First-principles data

Ge3Si7C2 (Cm), B substituting for C (next to 2 Ge and 2 Si), 1 in 6 by PET-OMat-S (machine-learned potential) => substitution energy -0.6 eV
NaAg4Cl5 (I4/mmm), (100) surface, 7.7 Å film by PBEsol => surface energy γ 0.3 J/m2
Cu2Bi5O12 (C2/m), neutral O vacancy (next to 2 Bi and 2 Cu), 38-atom cell by HSE06 => D(E) averaged from about 0.4 eV below to about 0.4 eV above E<sub>F</sub> 0.039 states/eV per atom, spin polarization P close to the Fermi level -34.32 %, total magnetic moment per cell 4 μ_B, maximum site-projected spin moment 1.079 μ_B
Ga3Al2N2P3 (I-4m2) by HSE06 => theoretical electronic band gap 0.8 eV
zircon (ZrSiO<sub>4</sub>), W substituting for Zr (W<sub>Zr</sub>), 1 of 8 replaced by TASK => total magnetic moment per cell 1.996 μ_B, maximum site-projected spin moment 1.715 μ_B
tetragonal CaRhAsF (P4/nmm, no. 129), neutral Ca monovacancy (V<sub>Ca</sub>), 32-site supercell by PBEsol => D(E) averaged from about 0.4 eV below to about 0.4 eV above E<sub>F</sub> 0.345 states/eV per atom
tetragonal SrMg<sub>2</sub>In<sub>9</sub> (P4/mmm, no. 123) by vdW-DF3-opt1 => D(E) averaged from about 0.4 eV below to about 0.4 eV above E<sub>F</sub> 0.467 states/eV per atom
tetragonal Ti<sub>5</sub>Se<sub>4</sub> (I4/m, no. 87), Zr substituting for Ti (Zr<sub>Ti</sub>) (7-fold site), 1 of 15 replaced by MACE-MPA-0 (machine-learned potential) => substitution energy 0.0 eV
cubic YPo (Fm-3m, no. 225) by PBEsol => D(E) averaged from about 0.4 eV below to about 0.4 eV above E<sub>F</sub> 0.628 states/eV per atom
hexagonal Sc<sub>2</sub>S (P6<sub>3</sub>mc, no. 186), neutral Sc monovacancy (V<sub>Sc</sub>) (site 1 of 2), supercell of 24 atoms, under scandium-rich conditions by HSE06 (remark: doubtful: it includes the strain energy of another functional's geometry) => defect formation energy 1.7 eV
tetragonal lanthanum vanadate (001) (I4<sub>1</sub>/a, no. 88), 11.9 Å thick layer by r2SCAN => surface energy γ 0.7 J/m2
tetragonal Cu<sub>7</sub>GaSi<sub>2</sub> (100) (I4/mmm, no. 139), 5.9 Å thick layer by PBEsol => vacuum work function 4.6 eV
1T-chromium ditelluride (P-3m1, no. 164), neutral H interstitial defect (H<sub>i</sub>), supercell of 27 atoms, under chromium-rich conditions by SevenNet-0 (machine-learned potential) (remark: doubtful: it includes the strain energy of another functional's geometry) => defect formation energy 0.6 eV
MgSiO3 post-perovskite (Cmcm), Se substituting for Mg, 8.33% Se by HSE06 => theoretical widest gap in the density of states around E<sub>F</sub> 3.538 eV, theoretical E<sub>gap</sub> (HOMO-LUMO) 2.730 eV; vs measured: undoped MgSiO3 (enstatite, Pbca): band gap 8.8 eV (300 K, normal-incidence specular reflectance)
Y2Sc2BBr5 (C2/m) by SCAN+rVV10 => D(E) averaged from about 0.4 eV below to about 0.4 eV above E<sub>F</sub> 0.386 states/eV per atom
trigonal Cr<sub>3</sub>HfTi<sub>2</sub>N<sub>6</sub> (P3m1, no. 156) by PBEsol+DMFT => maximum long-time d-shell magnetic moment in the paramagnetic phase 2.679 μ_B, largest instantaneous d-shell magnetic moment 2.953 μ_B